Computed values

* Fe2CoSn3 (Cmmm): r2SCAN states at Fermi level with spin-orbit coupling 0.57 per eV per atom
* NaGdRhH6 (No. 216): r2SCAN reflectance (450 nm) 9 %, reflectance (550 nm) 9 %, reflectance (633 nm) 21 %, reflectance (650 nm) 22 %
* ZnInGaO4 (No. 160): r2SCAN hole mass (in the ab plane) 1.6 m_e
* Li3Fe2(PO4)2F2 (No. 2): HSE06 theoretical band gap 1.3 eV
* RbAu3S2 (No. 164): r²SCAN+rVV10 bulk over shear modulus 2.70, longitudinal sound speed 1.96 km/s, transverse sound speed 0.98 km/s, mean sound speed 1.10 km/s, Debye temperature 110 K, minimum lattice thermal conductivity 0.25 W/(m K)
* TlGdSe4 (P4/nbm): r²SCAN+rVV10 hole mass (in the ab plane) 0.34 m_e
* Ni5Pt6 (No. 10): r2SCAN states at the Fermi level 0.89 per eV per atom
* C22H28Br2N4O2PtS2 (No. 2): r²SCAN with spin–orbit coupling r2SCAN gap with the coupling 2.24 eV